{"compound": "β-gallia", "system": "Se incorporated on the O sublattice (Se_{O}), threefold (two octahedral Ga neighbors) O site, charge +2, Se relaxed off the site", "method": "hybrid DFT (HSE06)", "Se self-force constant along the softest principal axis [eV/Å²]": 10.8, "Se self-force constant in the principal direction of intermediate stiffness [eV/Å²]": 19.9, "maximum principal value of the onsite force-constant tensor Φii of the selenium atom [eV/Å²]": 23.5}